{"compound": "Cu5Si", "space_group": "P-62m", "system": "(10-10) face, t_film = 15.2 Å", "method": "vdW-DF3-opt2", "remark": "doubtful: it includes the strain energy of another functional's geometry", "surface energy per unit area [J m⁻²]": 1.75}
{"compound": "GaLa3Si", "space_group": "P21/m", "system": "(010) face, t_film = 7.3 Å", "method": "HSEsol+SOC", "remark": "doubtful: it includes the strain energy of another functional's geometry", "surface energy per unit area [J m⁻²]": 1.09}
{"compound": "AuNb3", "space_group": "P4/mmm", "system": "(110) face, t_film = 11.9 Å", "method": "r2SCAN meta-GGA", "surface energy per unit area [J m⁻²]": 2.00}
{"compound": "In4GaAs5", "space_group": "R3m", "system": "(11-20) surface, 8.5 Å film", "method": "r2SCAN meta-GGA", "surface energy per unit area [J m⁻²]": 0.55}
{"compound": "CdTe", "space_group": "P42/mnm", "system": "(100) face, t_film = 11.9 Å", "method": "PET-MAD-S 1.6 (machine-learned potential)", "surface energy per unit area [J m⁻²]": 0.17}
{"compound": "Al2NiTi", "space_group": "P3m1", "system": "(11-20) face, t_film = 7.0 Å", "method": "HSE06 hybrid DFT", "remark": "doubtful: it includes the strain energy of another functional's geometry", "surface energy per unit area [J m⁻²]": 1.35}
{"compound": "ScIr2Ga4", "space_group": "R-3m", "system": "(0001) surface, 13.8 Å film", "method": "vdW-DF-cx", "remark": "doubtful: it includes the strain energy of another functional's geometry", "surface energy per unit area [J m⁻²]": 1.62}
{"compound": "Ge3SiTiW", "space_group": "C2", "system": "(100) face, t_film = 6.3 Å", "method": "r²SCAN+SOC", "remark": "doubtful: it includes the strain energy of another functional's geometry", "surface energy per unit area [J m⁻²]": 1.56}
{"compound": "Al3Co", "space_group": "P63/mmc", "system": "(0001) face, t_film = 15.0 Å", "method": "PET-OMat-S (machine-learned potential)", "surface energy per unit area [J m⁻²]": 1.29}
{"compound": "AgCu2", "space_group": "P-3m1", "system": "(11-20) face, t_film = 5.4 Å", "method": "SG4", "surface energy per unit area [J m⁻²]": 1.48}
{"compound": "Ba2O4V", "space_group": "I4/mmm", "system": "(001) face, t_film = 19.9 Å", "method": "r2SCAN meta-GGA", "surface energy per unit area [J m⁻²]": 0.36}
{"compound": "HfPt2ScSr", "space_group": "I-4m2", "system": "(100) face, t_film = 6.8 Å", "method": "HSE06 hybrid DFT", "remark": "doubtful: it includes the strain energy of another functional's geometry", "surface energy per unit area [J m⁻²]": 1.31}